Calculated properties

cubic RbSrLaTeO6 (F-43m, #216)
functional: DFT-PBE
electron effective mass m*: 0.56 mₑ

W5Co3Pt2 (P4/mmm)
functional: PET-OMat-S (machine-learned potential)
volume: 14 Å³/atom

W2MoS3Se3, 2D slab
functional: DFT-PBEsol
remark: doubtful
harmonic average of the effective mass of holes over crystal directions: 0.510 mₑ

orthorhombic lithium indium hafnium oxide LiInHf2O6 (Pmm2, #25)
functional: revPBE
calculated electronic band gap: 2.3 eV

monoclinic potassium sodium copper arsenide K3Na3Cu6As4 (Cm, #8)
functional: PET-OMat-S (machine-learned potential)
arithmetic mean of the Voigt and Reuss shear moduli: 10.88 GPa
polycrystalline Young's modulus (Hill): 28.40 GPa
Poisson's ratio (Hill): 0.306
speed of sound (longitudinal, polycrystalline): 3.140 km/s
polycrystalline transverse sound velocity: 1.661 km/s
Debye temperature (elastic): 194.8 K

rhombohedral CdSiN2 (R3m, #160)
functional: vdW-DF-C09
calculated electronic band gap: 0.0 eV

trigonal manganese nickel oxide Mn2NiO3 (P-3m1, #164)
functional: DFT-PBE
DOS near EF (about ±0.2 eV): 1.084 states/eV per atom
degree of spin polarisation around EF: -31.72 %
maximum spin magnetic moment on a single atom: 3.994 μ_B

Hf2MoN3 (Immm)
functional: DFT-PBE
volume: 11 Å³/atom

monoclinic zirconia, uniaxial [010] strain of +2%, laterally clamped
functional: DFT-PBEsol
tension-positive uniaxial stress: 7.526 GPa

orthorhombic Hf3VCN3 (Amm2, #38), FM spin arrangement
functional: DFT-r2SCAN
remark: doubtful: it includes the strain energy of another functional's geometry
ΔEf: -1.6 eV per atom

AgBiPCl, 2D slab
functional: DFT-PBEsol
remark: without LO-TO splitting
ω_max(Γ): 305 cm-1

tetragonal HfZrGe2O8 (I-4, #82)
functional: DFT (LDA)
remark: doubtful
harmonic average of the effective mass of holes over crystal directions: 3.382 mₑ

cubic rhodium triantimonide (RhSb3) (Im-3, #204), +2.4% (001) biaxial strain
functional: MACE-MPA-0 (machine-learned potential)
ΔE vs. the undeformed cell: 18.23 meV per atom
⟨σ∥⟩ (tension positive): 4.469 GPa

cubic aluminum phosphide
functional: GW (G0W0 from LDA)
calculated minimum direct energy gap: 3.821 eV
measured: smallest direct gap 3.63 eV (zincblende, 4 K, optical)

tetragonal scandium tantalum vanadium oxide Sc2TaVO8 (I-4, #82)
functional: r²SCAN+rVV10
harmonic average of the effective mass of holes over crystal directions: 2.176 mₑ

orthorhombic strontium titanate (SrTiO3) (Amm2, #38), +3% strain applied along the [001] axis
functional: GW (G0W0 from LDA)
calculated electronic band gap: 4.0 eV
measured: unstrained SrTiO3 (cubic perovskite): band gap 3.3 eV (stated as direct at zone centre)

tetragonal lanthanum bismuth nickel oxide La2BiNiO6 (P4/mmm, #123)
functional: DFT-PBEsol
calculated density: 7.792 g/cm3
mean nearest-neighbour (NN) spacing: 2.120 Å
unit-cell edge length a: 4.084 Å
lattice parameter c: 8.194 Å
⟨dNN⟩ (Bi site, 6-fold coordination): 2.094 Å

SnGeBi4Se8, 2D slab
functional: HSE06+D3(BJ)
calculated minimum direct energy gap: 0.517 eV

cubic Zr-Ir-Hg compound ZrIr4Hg (F-43m, #216)
functional: PET-OMat-S (machine-learned potential)
volume: 17 Å³/atom

monoclinic PbGeO2 (Cm, #8)
functional: DFT-r2SCAN
remark: doubtful
electron effective mass m*: 0.49 mₑ

PtInAl (F-43m), +3.6% biaxial strain in the (001) plane
functional: DFT-PBE
DOS near EF (about ±0.2 eV): 0.404 states/eV per atom
mean magnitude of the group velocity on the Fermi surface: 10.33 10⁵ m/s
ΔE vs. the undeformed cell: 19.85 meV per atom
⟨σ∥⟩ (tension positive): 4.574 GPa

orthorhombic In4Al2P3As3 (Pmm2, #25), -1% (001) biaxial strain
functional: DFT-PBEsol
volume: 25 Å³/atom

orthorhombic Ti-Ta compound TiTa (Cmmm, #65), -2.4% strain applied along the [100] axis
functional: DFT-PBE
wavenumber of the lowest-lying optical phonon at the Brillouin zone centre (negative if imaginary): 23.86 cm-1

monoclinic GaAl3AsSb3 (Cm, #8), (100)-plane biaxial strain: +2%, cell clamped out of plane
functional: GLLB-SC
calculated electronic band gap: 0.8 eV